Computed values

Calculations on Pd2In [Pnma] ((110) top surface, current along [1-10], single crystal with fully diffuse surfaces) with r²SCAN + a Boltzmann size-effect model (remark: not checked against measurements; its bulk resistivity comes from a calculation that missed its lab check) yield a square-wire resistivity at 295 K and 5 nm linewidth of 64.2 μΩ cm, a square-wire resistivity at 295 K and 10 nm linewidth of 41.1 μΩ cm and a square-wire resistivity at 295 K and 20 nm linewidth of 29.4 μΩ cm.